Computed values

We ran r2SCAN on H at an interstitial site in amorphous In-Ga-Zn oxide (In:Ga:Zn = 3:1:1 at. ratio) (averaged over O sites with 2 In + 1 Ga neighbours) (remark: a learned potential made the glass; not checked against measurements) and found that its ΔE_site relative to the average oxygen site (charge +1) is -0.05 eV.

When an O vacancy in amorphous In-Ga oxide (In:Ga = 3:1) (mean over O sites bonded to 3 In + 1 Ga) is calculated with r2SCAN (remark: a learned potential made the glass; not checked against measurements), the ΔE_site relative to the average oxygen site (charge +2) is 0.03 eV.

We ran r2SCAN on oxygen vacancy in low-density amorphous InGaZnO4 (4.75 g/cm³) (arithmetic mean over O sites with 3-fold coordination by Ga) (remark: a learned potential made the glass; not checked against measurements) and found that its ΔE_site relative to the average oxygen site (charge +2) is 0.19 eV.

We ran r2SCAN on interstitial hydrogen in amorphous gallium zinc oxide (Ga:Zn = 1:2) (arithmetic mean over O sites with 3-fold coordination by Zn) (remark: a learned potential made the glass; not checked against measurements) and found that its ΔE_site relative to the average oxygen site (charge +1) is -0.49 eV.

When H at an interstitial site in amorphous In-Ga-Zn oxide (In:Ga:Zn = 2:1:2 at. ratio) (averaged over O sites with 3 In + 1 Zn neighbours) is calculated with r2SCAN (remark: a learned potential made the glass; not checked against measurements), the ΔE_site relative to the average oxygen site (charge +1) is 0.10 eV.

When H at an interstitial site in amorphous In-Ga-Zn oxide (In:Ga:Zn = 1:1:4 at. ratio) (averaged over O sites with 1 Ga + 3 Zn neighbours) is calculated with r2SCAN (remark: a learned potential made the glass; not checked against measurements), the ΔE_site relative to the average oxygen site (charge +1) is 0.19 eV.

We ran r2SCAN on H at an interstitial site in amorphous In-Ga-Zn oxide (In:Ga:Zn = 3:1:2 at. ratio) (averaged over O sites with 1 In + 3 Zn neighbours) (remark: a learned potential made the glass; not checked against measurements) and found that its ΔE_site relative to the average oxygen site (charge +1) is -0.24 eV.

We ran r2SCAN on H at an interstitial site in amorphous In-Ga-Zn oxide (In:Ga:Zn = 5:1:3 at. ratio) (averaged over O sites with 2 In + 1 Zn neighbours) (remark: a learned potential made the glass; not checked against measurements) and found that its ΔE_site relative to the average oxygen site (charge +1) is -0.38 eV.

We ran r2SCAN on interstitial H in amorphous In-Ga-Zn oxide (In:Ga:Zn = 1:3:2) (mean over O sites bonded to 1 Ga + 2 Zn) (remark: a learned potential made the glass; not checked against measurements) and found that its ΔE_site relative to the average oxygen site (charge +1) is -0.26 eV.

When oxygen vacancy in amorphous indium–gallium–zinc oxide (In:Ga:Zn atomic ratio 1:3:6) (mean over O sites with In2Ga1Zn1 coordination) is calculated with r2SCAN (remark: a learned potential made the glass; not checked against measurements), the ΔE_site relative to the average oxygen site (charge +2) is -0.37 eV.

We ran r2SCAN on missing oxygen atom in amorphous In-Ga oxide with an In-to-Ga atomic ratio of 1:1 (arithmetic mean over O sites with 3-fold coordination by In) (remark: a learned potential made the glass; not checked against measurements) and found that its ΔE_site relative to the average oxygen site (charge +2) is 0.05 eV.

When H at an interstitial site in amorphous In-Ga-Zn oxide (In:Ga:Zn = 4:1:1 at. ratio) (averaged over O sites with 2 In + 1 Zn neighbours) is calculated with r2SCAN (remark: a learned potential made the glass; not checked against measurements), the ΔE_site relative to the average oxygen site (charge +1) is -0.45 eV.

When interstitial H in amorphous In-Zn oxide (In:Zn = 1:2) (mean over O sites bonded to 2 In + 2 Zn) is calculated with r2SCAN (remark: a learned potential made the glass; not checked against measurements), the ΔE_site relative to the average oxygen site (charge +1) is 0.06 eV.

We ran r2SCAN on an O vacancy in amorphous In-Ga-Zn oxide (In:Ga:Zn = 3:2:1) (mean over O sites bonded to 2 In + 2 Zn) (remark: a learned potential made the glass; not checked against measurements) and found that its ΔE_site relative to the average oxygen site (charge +2) is 0.18 eV.

When an O vacancy in amorphous In-Ga-Zn oxide (In:Ga:Zn = 10:1:1) (mean over O sites bonded to 3 In + 1 Ga) is calculated with r2SCAN (remark: a learned potential made the glass; not checked against measurements), the ΔE_site relative to the average oxygen site (charge +2) is 0.08 eV.

We ran r2SCAN on H at an interstitial site in amorphous In-Ga-Zn oxide (In:Ga:Zn = 5:1:6 at. ratio) (mean over O sites with In1Ga1Zn1 coordination) (remark: a learned potential made the glass; not checked against measurements) and found that its ΔE_site relative to the average oxygen site (charge +1) is -0.03 eV.

When interstitial H in amorphous In-Ga-Zn oxide (In:Ga:Zn = 2:1:3) (mean over O sites bonded to 1 Ga + 3 Zn) is calculated with r2SCAN (remark: a learned potential made the glass; not checked against measurements), the ΔE_site relative to the average oxygen site (charge +1) is 0.09 eV.

When interstitial H in amorphous In-Ga-Zn oxide (In:Ga:Zn = 1:1:2) (mean over O sites bonded to 2 In + 1 Ga) is calculated with r2SCAN (remark: a learned potential made the glass; not checked against measurements), the ΔE_site relative to the average oxygen site (charge +1) is -0.02 eV.

When missing oxygen atom in amorphous Ga-Zn oxide with an Ga-to-Zn atomic ratio of 2:1 (averaged over O sites with 1 Ga + 3 Zn neighbours) is calculated with r2SCAN (remark: a learned potential made the glass; not checked against measurements), the ΔE_site relative to the average oxygen site (charge +2) is -0.22 eV.

When missing oxygen atom in amorphous In-Zn oxide with an In-to-Zn atomic ratio of 1:3 (arithmetic mean over O sites with 4-fold coordination by Zn) is calculated with r2SCAN (remark: a learned potential made the glass; not checked against measurements), the ΔE_site relative to the average oxygen site (charge +2) is 0.00 eV.

When an O vacancy in amorphous In-Zn oxide (In:Zn = 1:5) (mean over O sites bonded to 2 In + 1 Zn) is calculated with r2SCAN (remark: a learned potential made the glass; not checked against measurements), the ΔE_site relative to the average oxygen site (charge +2) is -0.42 eV.

When an O vacancy in amorphous In-Ga oxide (In:Ga = 1:2) (mean over O sites bonded to 2 In + 2 Ga) is calculated with r2SCAN (remark: a learned potential made the glass; not checked against measurements), the ΔE_site relative to the average oxygen site (charge +2) is -0.14 eV.

When H at an interstitial site in amorphous In-Ga-Zn oxide (In:Ga:Zn = 4:2:3 at. ratio) (arithmetic mean over O sites with 4-fold coordination by In) is calculated with r2SCAN (remark: a learned potential made the glass; not checked against measurements), the ΔE_site relative to the average oxygen site (charge +1) is 0.17 eV.

We ran r2SCAN on interstitial hydrogen in amorphous gallium zinc oxide (Ga:Zn = 5:1) (arithmetic mean over O sites with 3-fold coordination by Ga) (remark: a learned potential made the glass; not checked against measurements) and found that its ΔE_site relative to the average oxygen site (charge +1) is 0.06 eV.

We ran r2SCAN on interstitial H in amorphous In-Ga-Zn oxide (In:Ga:Zn = 2:3:1) (mean over O sites bonded to 1 In + 1 Ga + 2 Zn) (remark: a learned potential made the glass; not checked against measurements) and found that its ΔE_site relative to the average oxygen site (charge +1) is 0.07 eV.

We ran r2SCAN on H at an interstitial site in amorphous In-Ga-Zn oxide (In:Ga:Zn = 1:4:1 at. ratio) (mean over O sites with In2Ga1Zn1 coordination) (remark: a learned potential made the glass; not checked against measurements) and found that its ΔE_site relative to the average oxygen site (charge +1) is -0.01 eV.

When missing oxygen atom in amorphous Ga-Zn oxide with an Ga-to-Zn atomic ratio of 1:5 (arithmetic mean over O sites with 5-fold coordination by Zn) is calculated with r2SCAN (remark: a learned potential made the glass; not checked against measurements), the ΔE_site relative to the average oxygen site (charge +2) is -0.49 eV.

When missing oxygen atom in amorphous In-Zn oxide with an In-to-Zn atomic ratio of 1:1 (averaged over O sites with 1 In + 3 Zn neighbours) is calculated with r2SCAN (remark: a learned potential made the glass; not checked against measurements), the ΔE_site relative to the average oxygen site (charge +2) is 0.01 eV.

We ran r2SCAN on interstitial H in amorphous In-Ga-Zn oxide (In:Ga:Zn = 1:2:1) (mean over O sites bonded to 2 In + 1 Zn) (remark: a learned potential made the glass; not checked against measurements) and found that its ΔE_site relative to the average oxygen site (charge +1) is -0.32 eV.

We ran r2SCAN on H at an interstitial site in amorphous In-Ga-Zn oxide (In:Ga:Zn = 2:1:1 at. ratio) (averaged over O sites with 2 In + 1 Ga neighbours) (remark: a learned potential made the glass; not checked against measurements) and found that its ΔE_site relative to the average oxygen site (charge +1) is -0.05 eV.

We ran r2SCAN on interstitial H in amorphous In-Zn oxide (In:Zn = 5:1) (mean over O sites bonded to 4 In) (remark: a learned potential made the glass; not checked against measurements) and found that its ΔE_site relative to the average oxygen site (charge +1) is 0.16 eV.